First-principles data

compound & symmetry & method & shear modulus [GPa] & Young's modulus [GPa] & Poisson ratio & density [g/cm³] & hydrostatic bulk modulus [GPa] & universal anisotropy index & measured \\
\hline
Nb$_3$SnS$_6$ & P6$_3$22 & r2SCAN meta-GGA & 44.1 & 108 & 0.22 & 4.60 & 61.0 & 0.79 & Nb3SnS6 (hexagonal, Sn-intercalated NbS2): density 4.707 g/cm³ (calculated from X-ray cell) \\
Ni5Zn2Sn & I4/mmm & r2SCAN meta-GGA & 71.4 & 189 & 0.32 & 9.35 & 178 & 1.3 & - \\
MnNi5Te & P4/mmm & r2SCAN meta-GGA & 64.0 & 166 & 0.30 & 8.54 & 139 & 0.62 & - \\
SnTi$_5$ & Cmmm & r2SCAN meta-GGA & 59.1 & 151 & 0.27 & 5.52 & 112 & 1.9 & - \\
Cu$_2$Ir$_3$RuB$_3$ & Amm2 & r2SCAN meta-GGA & 115 & 301 & 0.31 & 13.9 & 258 & 0.30 & - \\
GaPd$_6$Ba$_2$Si & C2/m & r2SCAN meta-GGA & 24.1 & 66.1 & 0.37 & 7.84 & 84.6 & 1.2 & - \\
Li$_2$S (lithium sulfide) & Pnma & r2SCAN meta-GGA & 22.6 & 57.3 & 0.27 & 1.77 & 41.6 & 2.6 & bulk modulus 137 GPa (anti-PbCl2 type); Li2S (cubic, Fm-3m): density 1.64 g/cm³ (298 K) \\
BaCo2Ge2 & Fddd & r2SCAN meta-GGA & 33.5 & 87.6 & 0.31 & 6.74 & 74.9 & 0.52 & - \\
Ag$_2$ScSi$_2$ & I4/mmm & r2SCAN meta-GGA & 43.5 & 115 & 0.32 & 6.04 & 109 & 0.23 & - \\
Zn$_2$PdIr$_2$MgY$_3$ & Amm2 & r2SCAN meta-GGA & 35.0 & 94.5 & 0.35 & 8.60 & 104 & 0.74 & - \\
Nb$_3$TiC$_4$ & Cmmm & r2SCAN meta-GGA & 212 & 515 & 0.21 & 7.08 & 301 & 0.12 & - \\
Ba8InGe2 & C2/m & r2SCAN meta-GGA & 9.6 & 24.1 & 0.26 & 4.62 & 16.2 & 0.44 & - \\
Zn$_{17}$Tm$_2$ & R-3m & r2SCAN meta-GGA & 62.9 & 155 & 0.23 & 8.32 & 97.7 & 0.03 & - \\
AlLa$_5$S$_4$ & I4/m & r²SCAN+rVV10 & 39.4 & 100 & 0.27 & 5.28 & 73.1 & 1.8 & - \\
HfPt4Cu3 & I4/mmm & r2SCAN meta-GGA & 70.4 & 190 & 0.35 & 16.5 & 209 & 0.83 & - \\
Hf$_4$MgN$_5$ & I4/m & r2SCAN meta-GGA & 182 & 443 & 0.21 & 11.8 & 258 & 0.10 & - \\
Ca3CoIrO6 & C2/c & r²SCAN+U & 50.4 & 134 & 0.33 & 5.86 & 127 & 0.69 & - \\
SnZr$_4$N$_2$S & P-6m2 & r2SCAN meta-GGA & 81.3 & 209 & 0.28 & 6.97 & 160 & 0.25 & - \\
V$_4$Bi$_3$LaO$_{16}$ & C222 & r2SCAN meta-GGA & 36.3 & 98.9 & 0.36 & 5.83 & 117 & 4.4 & - \\
Fe$_2$BaF$_8$ & C2 & r²SCAN+U & 29.9 & 77.6 & 0.29 & 4.35 & 61.4 & 0.86 & - \\
AuNiY & C2/m & r2SCAN meta-GGA & 32.9 & 89.9 & 0.37 & 10.2 & 110 & 0.48 & - \\
Zn$_5$Ni$_4$Fe & P4/mmm & r2SCAN meta-GGA & 67.7 & 178 & 0.31 & 8.70 & 160 & 2.2 & - \\
In$_2$Pt$_9$Nb & P4/mmm & r2SCAN meta-GGA & 81.3 & 218 & 0.34 & 18 & 231 & 0.32 & - \\
K$_2$SnCl$_6$ (potassium hexachlorostannate) & P2$_1$/c & r²SCAN+rVV10 & 6.6 & 17.4 & 0.32 & 2.79 & 16.3 & 1.1 & K2SnCl6 (Fm-3m): bulk modulus 14.3 GPa; K2SnCl6 (cubic, Fm-3m): density 2.71 g/cm³ \\